Computed values

- TaMoS4 (Pmma), sheet, 2 layers: LDA electronic density of states near the Fermi level (within about 0.2 eV) 0.474 states/eV per atom
- intermetallic In₆Sn (R-3, No. 148), (10-10) surface plane, 8.1 Å slab: r2SCAN (remark: doubtful) electronic density of states near the Fermi level (within about 0.2 eV) 0.357 states/eV per atom
- intermetallic WRuCu₂ (P4/mmm, No. 123): r2SCAN mean atomic volume 13 Å³ per atom
- intermetallic Ta₂MoZnGa (Pmc2₁, No. 26): PBEsol calculated band gap Eg 0.0 eV